Relaxed structures from a DFT study of the gas-phase protolysis MoH2(EtCp)2 + HCOOH → MoH2(EtCp)(HCOO) + EtCpH; EtCpH: 1-ethylcyclopentadiene

They can include metastable forms and fragments. Learned potentials proposed many of the starting structures.

A free molecule (8 C, 12 H, 1 Mo and 2 O atoms, singlet), relaxed in ωB97X-D3(BJ):
23
pbc="F F F"
Mo 0.323 0.724 0.722
C 0.935 -1.965 -1.312
H 1.643 -1.561 -0.568
H 0.977 -1.328 -2.21
H 1.294 -2.965 -1.6
C -0.48 -2.032 -0.733
H -0.494 -2.706 0.138
H -1.173 -2.458 -1.479
C -0.994 -0.687 -0.294
C -1.67 -0.391 0.932
H -1.896 -1.11 1.716
C -1.977 0.989 0.958
H -2.457 1.518 1.778
C -1.498 1.578 -0.241
H -1.546 2.637 -0.491
C -0.907 0.545 -1.044
H -0.491 0.67 -2.042
H -0.134 1.699 1.984
H 0.385 -0.521 1.841
O 2.398 0.734 1.051
C 2.572 1.87 0.477
H 3.578 2.333 0.504
O 1.611 2.427 -0.086

A free molecule (8 C, 12 H, 1 Mo and 2 O atoms, triplet), relaxed in ωB97X-D3(BJ):
23
pbc="F F F"
Mo -0.793 -0.361 -0.959
C 1.132 -0.994 2.18
H 2.015 -1.371 2.717
H 0.339 -0.822 2.925
H 0.786 -1.78 1.491
C 1.476 0.285 1.418
H 1.84 1.056 2.121
H 2.303 0.09 0.717
C 0.325 0.874 0.642
C 0.439 1.598 -0.588
H 1.371 1.799 -1.119
C -0.865 1.98 -1.001
H -1.122 2.52 -1.912
C -1.792 1.512 -0.025
H -2.869 1.667 -0.039
C -1.055 0.84 0.995
H -1.48 0.374 1.881
H -2.439 -0.475 -1.253
H -1.545 -1.605 -0.092
O 0.845 -1.745 -1.335
C 0.505 -1.821 -2.552
H 1.061 -2.48 -3.247
O -0.476 -1.14 -2.963

The reactants' complex (15 C, 22 H, 1 Mo and 2 O atoms, singlet), relaxed in ωB97X-D3(BJ):
40
pbc="F F F"
Mo 0.565 0.452 -0.352
C -3.179 1.908 -0.206
H -3.896 2.67 0.135
H -2.714 1.444 0.678
H -3.752 1.13 -0.735
C -2.116 2.531 -1.106
H -1.616 3.362 -0.585
H -2.599 2.968 -1.999
C -1.062 1.57 -1.592
C -1.219 0.172 -1.804
H -2.105 -0.408 -1.554
C -0.028 -0.356 -2.385
H 0.145 -1.384 -2.699
C 0.878 0.742 -2.537
H 1.865 0.688 -2.99
C 0.248 1.928 -2.034
H 0.656 2.938 -2.042
C -0.205 -0.868 3.371
H -0.645 -1.608 4.057
H -1.008 -0.454 2.743
H 0.202 -0.05 3.986
C 0.876 -1.512 2.507
H 1.682 -1.902 3.154
H 0.465 -2.382 1.973
C 1.52 -0.588 1.506
C 1.69 0.819 1.638
H 1.296 1.43 2.447
C 2.457 1.302 0.539
H 2.78 2.33 0.387
C 2.77 0.169 -0.28
H 3.381 0.182 -1.18
C 2.178 -0.997 0.305
H 2.259 -2.018 -0.066
H -0.594 -0.49 0.412
H -0.311 1.48 0.624
O 0.995 -3.609 -1.541
C -0.076 -3.816 -1.028
H -0.588 -4.801 -1.053
O -0.816 -2.934 -0.363
H -0.378 -2.04 -0.33
